HfAl2O5 with an amorphous structure, one Kr atom, at one cell's bottleneck, in a ring of 1 Al, 4 Hf and 5 O atoms, centred 1.61 Å from the nearest atom of the undisturbed glass, closest contact Kr to Al 2.43 Å / transition-state theory on r2SCAN+rVV10 (remark: not checked against measurements; a learned potential made the glass; bonds of the glass change; a lower path may be missing; uncertain by an order of magnitude or more; a real film may be far more permeable) / common logarithm of that cell's permeation coefficient in mol/(m s Pa) for a dilute gas at 25 °C -143.1 / common logarithm of that cell's permeation coefficient in mol/(m s Pa) for a dilute gas at 200 °C -95.5 / common logarithm of that cell's permeation coefficient in mol/(m s Pa) for a dilute gas at 400 °C -71.4
solid Os(C5Me5)H5, crystal type: molecular, space group: P21212, formula units per primitive cell: 4 / r2SCAN-D4//rev-vdW-DF2 (remark: the same calculation in rev-vdW-DF2 missed its lab check on differences between like compounds; melting and decomposition are ignored; this method overstates metal-organics' vapor pressures, on average over tenfold; a very soft mode may overstate the entropy and pressure) / log10(p_vap/Pa) at 25 °C 1.4 / log10(p_vap/Pa) at 50 °C 2.4 / log10(p_vap/Pa) at 100 °C 4.1 / log10(p_vap/Pa) at 150 °C 5.4 / temperature at which the vapour pressure of the solid reaches 1 Torr 316 K
MoS2, S recoil, 2H polytype, bonded to 3 Mo, 150-atom cell at 0 K, r2SCAN+rVV10 lattice, recoil about 3° off [0001] and 47° from a bonded neighbour, impact parameter 0.2 Å to the S atom 3.1 Å ahead, single trajectory at 32.6 eV recoil energy / r²SCAN (remark: not checked against measurements) / excess potential energy ΔE_pot over the pristine lattice at the trajectory's highest-energy snapshot 24.38 eV
glassy Ga2O3, O atom (bonded to 3 Ga at 1.85 to 1.95 Å) (the 3rd highest in coupling of 4 such), quenched structure 7, no defects / HSE06 on r2SCAN geometries (remark: such values missed their lab check; a learned potential made the glass) / NQCC C_Q for ¹⁷O 5.57 MHz
H_i near the SiO2/Si(001) interface, biaxially compressed by 1.5%, distance to interface 1 = 1.4 Å, in a-SiO2, CN(Si) = 1 at q = +1, CN(O) = 1 at q = -1 / HSE (remark: one site in one model; its rebonding leaves an atom further out short of a bond; the H stays a proton, with its electrons on the stack's own atoms) / total spin magnetization in charge state -1 0.00 μ_B / nearest-neighbour distance of the H atom (H–O), q = -1 0.959 Å / intrinsic atomic orbital charge, H atom, q = -1 0.38 e
trigonal YOF, Co substitutional on Y / r2SCAN with HSE06 band edges (remark: the carriers may be the host's own; a charge may not be stable; a further charge may be stable; this method missed its lab check) / lowest stable charge state q -3 e
clean (-111)-oriented monoclinic ZrO2 surface, S atom (in ClOS; bonded to O and Cl, and to O of the surface) of reacted SOCl2 (split into ClOS (on O and Zr) and Cl (on Zr)), surface coverage 0.75 nm⁻² / HSE06 ΔSCF on r2SCAN+rVV10 geometries (remark: its lab check passed, but had no case like this; other products may be lower; less sure, as electrons probably drifted into a level that the hole pulls down) / S 2p3/2 core ionization energy (relative to the vacuum level of the surface with no adsorbate, calibrated using one experimental peak) 172.94 eV
2×1-reconstructed (100) face of silicon with one hydrogen atom chemisorbed on every dimer atom, band of the C-O stretch of O bonded to C and Ir (mixed with the antisymmetric deformation of CH3 bonded to C; C-C stretch of CH bonded to two C; the lower in wavenumber of 2 such; one mode per cell) at the reacting site after the step Si-H* + Ir(acac)3 → Si-Ir(acac)2* + Hacac, in-plane cell area of 1.2 nm² / r2SCAN+rVV10 (remark: the product may have lower forms) / ω_harm 1410 cm^-1 / harmonic frequency with H replaced by D 1404 cm^-1
N2H4 on the unpassivated, Ti-terminated (111) surface of TiN, coverage 1.08 per nm², reacted: split into 2 × NH2 (on Ti), 1 N-N bond opened / RPBE (remark: the same calculation in r2SCAN+rVV10 missed its lab check; the slab's magnetism is unchecked; other products may be lower) / ΔE_ads, reactive, from the gas phase (exothermic < 0) -4.61 eV
dissociation of [Ru(C2H4NO2)(H2O)4]⁺ into [Ru(C2H4NO2)(OH)(H2O)3] and H⁺ in aqueous solution, ligand, in any protonation state: glycinate / r2SCAN-D4/SMD//B3LYP-D4 with 12 explicit outer waters (remark: the same calculation in ωB97M-V/SMD missed its lab check; the method's mean absolute error on like measurements is 2.6 log units) / dissociation constant (pKa, 25 °C) 6.6
on Rh(100), the step Rh(CH3C(O)CHC(CH2)O)(a) → Rh(a) + CH3C(O)CHC(CH2)O(a) / harmonic transition-state theory on rev-vdW-DF2 (remark: this method missed its lab check on barriers; the barrier may be too low, as DFT didn't follow the whole path; an earlier saddle may be higher) / base-10 logarithm of the forward reaction rate constant in s⁻¹ at 200 °C 2.2 / base-10 logarithm of the forward reaction rate constant in s⁻¹ at 300 °C 4.0 / base-10 logarithm of the forward reaction rate constant in s⁻¹ at 400 °C 5.3 / log10 of the reverse rate coefficient in s⁻¹ per surface site at 300 °C, for unit coverages of the reacting species 5.3
a-InGaZnO (In:Ga:Zn = 2:1:3), Zn atom (bonded to 4 O and 1 H; to 4 O without the defect; 2.22 Å from the defect) at an O vacancy with one H 3.7 Å away (charge +1; as H on metal; the missing O was bonded to 3 In and 2 Zn; the metals nearest to the vacant site are Zn at 2.2 Å, In at 2.2 Å, In at 2.3 Å, In at 2.5 Å and Zn at 2.5 Å) / r²SCAN (remark: such values missed their lab check; a learned potential made the glass) / zinc-67 quadrupolar coupling C_Q 20.5 MHz / EFG tensor asymmetry 0.31
MoN (space group Pnma), interstitial Br, Br takes a site of N and pushes that atom out, under 1 bar each of HBr and H2, if no compound forms / r2SCAN+rVV10 on rescaled r2SCAN geometries (remark: not checked against measurements; the defect's cell may have distorted, which slightly raises its energy; the small cell strains the interstitial, raising its energy) / log10 of the bromine solubility (atoms per host atom) at 100 °C -119.8 / log10 of the bromine solubility (atoms per host atom) at 400 °C -68.9 / log10 of the bromine solubility (atoms per host atom) at 800 °C -45.2
reaction AlH(Me-amd)* → Al(Me-amd)* + H* on Al-terminated NiAl(100), Me-amd: N,N'-dimethylacetamidinate / harmonic transition-state theory on optB88-vdW//rev-vdW-DF2 (remark: the same calculation in rev-vdW-DF2 missed its lab check on barriers) / base-10 logarithm of the forward reaction rate constant in s⁻¹ at 200 °C 4.4 / base-10 logarithm of the forward reaction rate constant in s⁻¹ at 300 °C 5.9 / base-10 logarithm of the forward reaction rate constant in s⁻¹ at 400 °C 7.0 / log10 of the reverse rate coefficient in s⁻¹ per surface site at 300 °C, for unit coverages of the reacting species 5.3
reaction N2O* → N2* + O* on Ir(111) precovered with 1.9 hfac per nm², 1.61 nm² cell, hfac: hexafluoroacetylacetonate / optB88-vdW//rev-vdW-DF2 (remark: the same calculation in rev-vdW-DF2 missed its lab check on clean surfaces' barriers; the clean surface's cell may differ in width; the top lies below the separated reactants or products) / ΔE_TS relative to the clean surface (gas-phase reference for both) 0.09 eV
Mo3Si (space group Pm-3n), bound He–vacancy pair, with the vacancy on the Mo site,, 2 Mo and 4 Si around the helium atom / r²SCAN / partial charge on helium from Bader analysis -0.10 e / Bader atomic volume of helium 5.0 Å³